DFT results

Rb2Mn3Se4 (rubidium manganese selenide) (#72), neutral Rb self-interstitial, 36-atom host supercell by r2SCAN+rVV10 (remark: not the ground state) -> total spin magnetic moment of the cell 59 μ_B, largest local spin magnetic moment μ_spin 4.479 μ_B